compound	case	theory	remark	Bader charge of the attacked Se [e]	Bader charge of the leaving Se [e]
a-GeSe$_2$	reaction Se-Se + H2 → Se-H + H-Se of one molecule with one Se-Se bond, at one 2.41 Å bond picked for a low transition state, with the attacked Se bonded to 1 Ge and 1 Se, and the leaving Se to 1 Se and 1 Ge at an angle of 96° to the bond, before the molecule comes	r²SCAN+rVV10	a learned potential made the glass	-0.25	-0.23